Relaxed structures from a DFT study of these cases:
- interstitial N in ZrSi2 (Cmcm)
- interstitial N next to a vacancy of Zr in ZrSi2 (Cmcm)
- off-center N on Si's site in ZrSi2 (Cmcm)
- interstitial N next to a vacancy of Si in ZrSi2 (Cmcm)

They can include metastable forms and reference structures, such as a clean host or a free molecule. Learned potentials proposed many of the starting structures, and made any amorphous part.

A periodic cell (NSi143Zr72), relaxed in r2SCAN:
216
Lattice="-11.0661 0 10.9963 -11.0661 0 -10.9963 0 -14.8708 10.9963" pbc="T T T"
Si -9.232 -0.753 -8.254
Si -12.91 -0.746 -8.263
Si -9.231 -3.716 -6.414
Zr -11.073 -1.569 -6.423
Si -11.088 -8.243 -4.552
Zr -12.91 -5.866 -4.578
Zr -9.231 -5.868 -4.578
Si -11.069 -3.724 -4.584
Si -7.386 -3.725 -4.582
Si -16.591 -0.762 -4.589
Si -12.91 -0.756 -4.589
Si -9.229 -0.762 -4.589
Si -5.547 -0.779 -4.594
Zr -14.752 -1.575 -2.754
Zr -11.069 -1.575 -2.754
Zr -7.383 -1.579 -2.754
Si -11.077 -6.684 -2.746
Si -16.594 -3.717 -2.748
Si -12.91 -3.715 -2.747
Si -9.227 -3.717 -2.748
Si -5.536 -3.715 -2.749
Zr -11.013 -13.359 -0.96
Si -9.296 -11.167 -0.901
Si -14.767 -8.182 -0.898
Si -11.054 -8.182 -0.898
Si -7.387 -8.212 -0.905
Zr -16.598 -5.858 -0.913
Zr -12.91 -5.856 -0.908
Zr -9.223 -5.858 -0.913
Zr -5.537 -5.862 -0.91
Si -14.756 -3.722 -0.918
Si -11.065 -3.722 -0.918
Si -7.377 -3.721 -0.916
Si -20.287 -0.755 -0.924
Si -16.601 -0.763 -0.922
Si -12.91 -0.767 -0.921
Si -9.22 -0.763 -0.922
Si -5.534 -0.755 -0.924
Si -1.844 -0.77 -0.934
N -12.91 -10.808 -0.24
Si -14.469 -11.148 0.695
Si -11.352 -11.148 0.695
Si -7.409 -11.154 0.913
Zr -9.236 -9.021 0.921
Si -7.382 -6.682 0.924
Si -14.765 -6.647 0.934
Si -11.056 -6.647 0.934
Si -20.289 -3.715 0.919
Si -16.605 -3.712 0.917
Si -12.91 -3.71 0.921
Si -9.215 -3.712 0.917
Si -5.532 -3.715 0.919
Si -1.844 -3.713 0.919
Zr -18.449 -1.572 0.912
Zr -14.757 -1.577 0.913
Zr -11.064 -1.577 0.913
Zr -7.372 -1.572 0.912
Zr -3.686 -1.575 0.911
Zr -12.91 -8.91 0.96
Zr -14.736 -13.267 2.725
Zr -11.085 -13.267 2.725
Zr -7.379 -13.303 2.745
Si -18.452 -3.721 2.748
Si -7.369 -3.721 2.748
Si -3.684 -3.722 2.747
Si -0.004 -3.722 2.747
Si -16.605 -0.772 2.743
Si -12.91 -0.778 2.741
Si -9.216 -0.772 2.743
Si -5.523 -0.753 2.743
Si -16.605 -11.152 2.763
Si -9.216 -11.152 2.763
Si -12.91 -11.123 2.817
Si -18.442 -8.215 2.755
Si -14.769 -8.187 2.766
Si -11.052 -8.187 2.766
Si -7.378 -8.215 2.755
Si -3.686 -8.215 2.756
Zr -20.293 -5.865 2.754
Zr -16.607 -5.854 2.759
Zr -9.213 -5.854 2.759
Zr -5.528 -5.865 2.754
Zr -1.844 -5.869 2.756
Zr -12.91 -5.841 2.77
Si -14.758 -3.718 2.753
Si -11.063 -3.718 2.753
Si -12.91 -14.086 4.566
Si -9.239 -14.089 4.571
Si -18.415 -11.149 4.56
Si -14.748 -11.134 4.578
Si -11.073 -11.134 4.578
Si -7.406 -11.149 4.56
Zr -16.603 -8.999 4.595
Zr -12.91 -8.978 4.607
Zr -9.218 -8.999 4.595
Zr -5.528 -9.019 4.588
Si -18.452 -6.676 4.587
Si -14.761 -6.652 4.595
Si -11.06 -6.652 4.595
Si -7.369 -6.676 4.587
Si -3.684 -6.695 4.595
Si -16.606 -3.711 4.585
Si -12.91 -3.711 4.578
Si -9.214 -3.711 4.585
Si -5.524 -3.716 4.583
Si -1.844 -3.718 4.582
Zr -18.455 -1.578 4.576
Zr -14.759 -1.574 4.579
Zr -11.062 -1.574 4.579
Zr -7.366 -1.578 4.576
Zr -3.682 -1.569 4.574
Zr -18.429 -13.3 6.403
Zr -14.752 -13.288 6.41
Zr -11.069 -13.288 6.41
Zr -7.392 -13.3 6.403
Zr -3.701 -13.328 6.382
Si -16.609 -11.152 6.424
Si -9.211 -11.152 6.424
Si -5.517 -11.17 6.429
Si -1.844 -11.198 6.449
Si -12.91 -11.146 6.422
Si -18.452 -8.21 6.422
Si -14.759 -8.192 6.427
Si -11.062 -8.192 6.427
Si -7.369 -8.21 6.422
Si -3.666 -8.243 6.445
Zr -16.608 -5.86 6.422
Zr -12.91 -5.855 6.424
Zr -9.212 -5.86 6.422
Zr -5.523 -5.868 6.419
Si -14.759 -3.719 6.417
Si -11.062 -3.719 6.417
Si -7.369 -3.725 6.414
Si -3.686 -3.724 6.412
Si -12.91 -0.762 6.412
Si -9.208 -0.779 6.403
Si -16.597 -14.101 8.242
Si -12.91 -14.1 8.244
Si -9.224 -14.101 8.242
Si -5.552 -14.114 8.225
Si -18.435 -11.15 8.241
Si -7.386 -11.15 8.241
Si -3.745 -11.195 8.198
Si -12.91 -3.709 8.249
Si -9.219 -3.715 8.248
Zr -14.758 -1.574 8.239
Zr -11.063 -1.574 8.239
Zr -7.371 -1.579 8.243
Si -14.754 -11.143 8.252
Si -11.067 -11.143 8.252
Zr -1.844 -9.101 8.332
Zr -20.283 -9.017 8.255
Zr -16.598 -9.005 8.254
Zr -12.91 -9.001 8.256
Zr -9.222 -9.005 8.254
Zr -5.537 -9.017 8.255
Si -18.449 -6.678 8.253
Si -14.757 -6.66 8.257
Si -11.064 -6.66 8.257
Si -7.371 -6.678 8.253
Si -3.678 -6.684 8.25
Zr -3.742 -13.359 10.036
Zr -18.449 -13.291 10.074
Zr -14.757 -13.296 10.076
Zr -11.064 -13.296 10.076
Zr -7.372 -13.291 10.074
Si -16.603 -11.157 10.079
Si -12.91 -11.157 10.08
Si -9.218 -11.157 10.079
Si -5.458 -11.167 10.095
Si -14.757 -8.201 10.087
Si -11.064 -8.201 10.087
Si -7.368 -8.212 10.091
Zr -12.91 -5.857 10.085
Zr -9.218 -5.862 10.086
Si -14.757 -3.721 10.078
Si -11.064 -3.721 10.078
Si -7.377 -3.721 10.08
Si -20.296 -14.092 11.904
Si -16.604 -14.104 11.906
Si -12.91 -14.106 11.907
Si -9.217 -14.104 11.906
Si -5.524 -14.092 11.904
Si -1.844 -14.084 11.871
Si -14.756 -11.152 11.912
Si -11.065 -11.152 11.912
Si -7.346 -11.154 11.91
Zr -16.604 -9.016 11.919
Zr -12.91 -9.014 11.917
Zr -9.217 -9.016 11.919
Zr -5.518 -9.021 11.918
Si -14.755 -6.674 11.92
Si -11.066 -6.674 11.92
Si -7.372 -6.682 11.92
Zr -11.069 -1.575 11.907
Zr -14.758 -13.307 13.736
Zr -11.062 -13.307 13.736
Zr -7.375 -13.303 13.742
Si -16.599 -11.165 13.745
Si -12.91 -11.169 13.743
Si -9.221 -11.165 13.745
Si -11.068 -8.215 13.752
Si -16.611 -14.109 15.567
Si -12.91 -14.114 15.563
Si -9.209 -14.109 15.567
Si -5.516 -14.089 15.567
Si -14.762 -11.164 15.569
Si -11.058 -11.164 15.569
Zr -12.91 -9.032 15.596
Zr -9.226 -9.019 15.584
Si -11.071 -6.695 15.591
Zr -11.054 -13.328 17.378
Si -9.237 -11.17 17.426
Si -12.91 -14.059 19.237
Si -9.203 -14.114 19.221
Si -11.01 -11.195 19.194

A periodic cell (NSi143Zr72), relaxed in r2SCAN:
216
Lattice="-11.0661 0 10.9963 -11.0661 0 -10.9963 0 -14.8708 10.9963" pbc="T T T"
Si -9.236 -0.757 -8.26
Si -12.911 -0.772 -8.222
Si -12.91 -3.715 -6.414
Si -9.227 -3.721 -6.416
Zr -11.065 -1.576 -6.409
Si -11.064 -8.209 -4.584
Zr -12.909 -5.86 -4.581
Zr -9.222 -5.866 -4.582
Si -11.066 -3.724 -4.583
Si -5.595 -0.876 -4.647
Si -16.603 -0.768 -4.578
Si -12.909 -0.769 -4.576
Si -9.222 -0.765 -4.584
Si -11.065 -6.67 -2.749
Si -12.909 -3.714 -2.749
Si -9.219 -3.718 -2.749
Zr -14.755 -1.574 -2.749
Zr -11.062 -1.575 -2.749
Zr -7.392 -1.6 -2.749
Si -1.802 -0.62 -0.98
Zr -11.069 -13.299 -0.873
Si -9.237 -11.165 -0.915
Si -14.753 -8.198 -0.915
Si -11.064 -8.209 -0.915
Si -7.38 -8.208 -0.917
Zr -16.601 -5.856 -0.917
Zr -12.909 -5.86 -0.917
Zr -9.222 -5.866 -0.916
Zr -5.535 -5.864 -0.913
Si -14.756 -3.723 -0.918
Si -11.066 -3.724 -0.915
Si -7.381 -3.735 -0.908
Si -5.595 -0.876 -0.851
Si -20.296 -0.761 -0.911
Si -16.603 -0.768 -0.921
Si -12.909 -0.769 -0.922
Si -9.222 -0.765 -0.914
Si -7.38 -11.151 0.914
Si -14.75 -11.123 0.928
Si -11.066 -11.148 0.915
Zr -12.91 -8.997 0.924
Zr -9.222 -9.01 0.919
Si -14.755 -6.664 0.918
Si -11.066 -6.671 0.917
Si -7.379 -6.67 0.916
Si -16.601 -3.711 0.914
Si -12.91 -3.715 0.915
Si -9.227 -3.721 0.918
Si -5.531 -3.715 0.92
Si -1.845 -3.713 0.911
Zr -18.447 -1.572 0.912
Zr -14.754 -1.577 0.907
Zr -11.065 -1.576 0.911
Zr -7.399 -1.586 0.942
Zr -3.668 -1.57 0.908
Zr -14.749 -13.296 2.746
Zr -7.375 -13.296 2.746
Si -18.444 -8.202 2.749
Si -7.378 -8.202 2.749
Si -3.689 -8.201 2.746
Zr -20.29 -5.864 2.747
Zr -16.6 -5.86 2.748
Zr -12.911 -5.861 2.749
Zr -1.845 -5.861 2.749
Si -18.448 -3.728 2.739
Si -3.688 -3.719 2.744
Si -16.595 -0.776 2.74
Si -12.911 -0.772 2.724
Zr -11.066 -13.294 2.76
Si -12.906 -11.152 2.756
Si -9.221 -11.156 2.754
Si -14.755 -8.201 2.752
Si -11.064 -8.203 2.754
Zr -9.224 -5.864 2.751
Zr -5.534 -5.86 2.75
Si -14.754 -3.719 2.755
Si -11.07 -3.722 2.753
Si -7.382 -3.728 2.759
Si -9.236 -0.757 2.762
Si -5.529 -0.776 2.758
Si -12.909 -14.107 4.593
Si -9.217 -14.103 4.579
Si -14.754 -11.148 4.578
Si -11.064 -11.145 4.584
Si -7.369 -11.147 4.584
Si -3.684 -11.123 4.57
Zr -16.602 -9.011 4.584
Zr -12.908 -9.007 4.587
Zr -9.219 -9.009 4.584
Zr -5.533 -8.999 4.579
Si -18.445 -6.67 4.582
Si -14.756 -6.665 4.583
Si -11.066 -6.663 4.583
Si -7.38 -6.665 4.583
Si -3.689 -6.664 4.58
Si -16.597 -3.715 4.579
Si -12.911 -3.713 4.587
Si -9.229 -3.712 4.584
Si -5.535 -3.711 4.584
Zr -18.465 -1.586 4.556
Zr -14.734 -1.57 4.59
Zr -11.081 -1.57 4.584
Zr -7.381 -1.572 4.586
Zr -3.688 -1.577 4.591
Zr -18.456 -13.3 6.422
Zr -14.756 -13.297 6.414
Zr -11.056 -13.296 6.419
Zr -7.356 -13.298 6.406
Zr -3.66 -13.296 6.379
Si -16.606 -11.161 6.416
Si -12.907 -11.158 6.416
Si -9.211 -11.156 6.419
Si -5.507 -11.155 6.418
Si -18.446 -8.208 6.415
Si -14.756 -8.202 6.415
Si -11.064 -8.2 6.415
Si -7.378 -8.199 6.415
Si -3.687 -8.198 6.413
Zr -16.601 -5.864 6.411
Zr -12.91 -5.867 6.414
Zr -9.225 -5.856 6.416
Zr -5.535 -5.856 6.415
Si -18.447 -3.735 6.406
Si -14.746 -3.722 6.416
Si -11.078 -3.712 6.42
Si -7.385 -3.718 6.419
Si -3.69 -3.723 6.416
Si -9.23 -0.761 6.409
Si -12.868 -0.62 6.479
Si -5.609 -14.191 8.247
N -3.853 -14.205 8.247
Si -16.605 -14.105 8.247
Si -12.908 -14.102 8.247
Si -9.202 -14.103 8.247
Si -0.027 -11.19 8.247
Si -18.448 -11.15 8.247
Si -14.756 -11.149 8.247
Si -11.063 -11.147 8.247
Si -7.37 -11.141 8.247
Si -3.668 -11.082 8.247
Zr -20.288 -9.016 8.247
Zr -16.6 -9.012 8.247
Zr -12.91 -9.01 8.247
Zr -9.22 -9.008 8.247
Zr -5.535 -8.992 8.247
Zr -1.842 -8.993 8.247
Si -18.444 -6.674 8.247
Si -14.756 -6.665 8.247
Si -11.066 -6.664 8.247
Si -7.381 -6.661 8.247
Si -3.689 -6.66 8.247
Si -16.593 -3.714 8.247
Si -12.917 -3.707 8.247
Si -9.237 -3.702 8.247
Si -5.54 -3.709 8.247
Zr -14.78 -1.571 8.247
Zr -11.079 -1.564 8.247
Zr -7.389 -1.567 8.247
Zr -18.456 -13.3 10.073
Zr -14.756 -13.297 10.081
Zr -11.056 -13.296 10.075
Zr -7.356 -13.298 10.089
Zr -3.66 -13.296 10.116
Si -16.606 -11.161 10.079
Si -12.907 -11.158 10.078
Si -9.211 -11.156 10.075
Si -5.507 -11.155 10.077
Si -1.847 -11.167 10.075
Si -14.756 -8.202 10.079
Si -11.064 -8.2 10.079
Si -7.378 -8.199 10.08
Zr -12.91 -5.867 10.081
Zr -9.225 -5.856 10.079
Si -14.746 -3.722 10.078
Si -11.078 -3.712 10.075
Si -7.385 -3.718 10.076
Si -20.294 -14.082 11.912
Si -16.602 -14.108 11.907
Si -12.909 -14.107 11.901
Si -9.217 -14.103 11.915
Si -5.537 -14.124 11.921
Si -1.829 -14.146 11.93
Si -14.754 -11.148 11.917
Si -11.064 -11.145 11.91
Si -7.369 -11.147 11.911
Zr -16.602 -9.011 11.91
Zr -12.908 -9.007 11.908
Zr -9.219 -9.009 11.91
Zr -5.533 -8.999 11.916
Si -14.756 -6.665 11.912
Si -11.066 -6.663 11.911
Si -7.38 -6.665 11.912
Si -9.229 -3.712 11.91
Zr -11.081 -1.57 11.911
Zr -14.749 -13.296 13.749
Zr -11.066 -13.294 13.734
Zr -7.375 -13.296 13.749
Si -16.599 -11.155 13.744
Si -12.906 -11.152 13.739
Si -9.221 -11.156 13.741
Si -5.533 -11.155 13.747
Si -11.064 -8.203 13.74
Si -11.07 -3.722 13.741
Si -16.603 -14.124 15.57
Si -12.895 -14.146 15.561
Si -9.228 -14.082 15.578
Si -5.536 -14.108 15.583
Si -7.38 -11.151 15.58
Si -11.066 -11.148 15.579
Zr -12.91 -8.997 15.57
Zr -9.222 -9.01 15.576
Si -11.066 -6.671 15.577
Zr -11.069 -13.299 17.368
Si -12.913 -11.167 17.416
Si -9.237 -11.165 17.41
Si -9.285 -14.1 19.244
